the W-Nb-Mo compound WNbMo3 (space group No. 160) was studied in MACE-MPA-0 (machine-learned potential), where its bulk modulus B0 equals 316 GPa.

Within rVV10, AlClHgS (space group No. 156) is found to have a bulk modulus B0 of 23 GPa.